Simulation summary

| Formula | Symmetry | Theory | Result |
|---|---|---|---|
| orthorhombic Zn3SeTe2 | C222 | r2SCAN | atomic volume 24.1 Å^3/atom |
| monoclinic HfZrSi2O8 | Cm | r²SCAN+rVV10 | theoretical smallest direct gap 4.966 eV |